Calculated properties

r2SCAN predicts that diffusion of interstitial cadmium in cobalt silicide (CoSi2) (Fm-3m, no. 225) (remark: not checked against measurements) has a migration barrier in all three dimensions of 2.82 eV and a transition-state solution energy of Cd, highest saddle, vs. elemental bulk Cd of 6.16 eV. RPBE on r2SCAN geometries predicts that Si migration by the vacancy mechanism in TaN (P-62m) (on Ta's site, paired with a vacancy of Ta) (remark: not checked against measurements; activation energies built on it missed their lab check) has a diffusion barrier along [001] of 3.97 eV, an upper limit on the migration energy for diffusion in all three dimensions of 4.64 eV and a highest saddle-point energy for solute jumps, relative to the most stable solute–vacancy pair of 3.97 eV.